When the HfNbO4(010) surface [Pmmn, No. 59] (5.4 Å film) is calculated with PBE, the E_vac − E_F is 3.3 eV.

We ran PBE on the VTiO4(100) surface [Cmmm, No. 65] (9.8 Å film) and found that its E_vac − E_F is 6.0 eV.

We ran PBE on Hf5ZrAlGaN2 [Cm, No. 8] (remark: doubtful: it includes the strain energy of another functional's geometry) and found that its enthalpy of formation is -1.0 eV/atom.

We ran vdW-DF-C09 on InGa2AlP4 [R3m, No. 160] and found that its theoretical widest gap in the density of states around E_F is 0.969 eV and its theoretical gap between the highest occupied and lowest unoccupied levels is 0.969 eV.

When the W2Mo3(100) surface [C2/m, No. 12] (10.5 Å film) is calculated with PBEsol, the avg. NN distance r_NN is 2.649 Å, the geometric slab thickness excluding atomic radii is 9.492 Å and the shortest interatomic distance is 2.581 Å.

When the orthorhombic calcium titanium trioxide(001) surface [Pnma, No. 62] (8.0 Å film) is calculated with PET-MAD-S 1.6 (machine-learned potential), the surface energy σ is 1.3 J/m^2.

We ran PBEsol on the TiMoSi2(010) surface [P2_1/m, No. 11] (9.9 Å film) and found that its surface energy σ is 2.3 J/m^2.

We ran PET-OMat-S (machine-learned potential) on a neutral vacancy on the Na sublattice (VNa) (site 4 of 4) in Na4Mg4Sb3P [Cm, No. 8] (48-atom cell, from the pure elements) and found that its E_form is 1.3 eV.

We ran CHGNet 0.3.0+D3(BJ) (machine-learned potential) on a two-dimensional crystal of Mg2H2O3 [P-3m1, No. 164] (2 layers) and found that its cleaving energy is 0.3 J/m^2.

We ran PBE+D3(BJ) on NbWSn2S8 [Cm, No. 8] and found that its enthalpy of formation is -0.5 eV/atom.

We ran LDA on ScNbO4 (scandium orthoniobate) [Pc, No. 7] and found that its conduction-band effective mass is 1.62 mₑ.

When InGaAl3As5 [Imm2, No. 44] is calculated with PBEsol+D3(BJ), the conduction-band effective mass is 0.08 mₑ.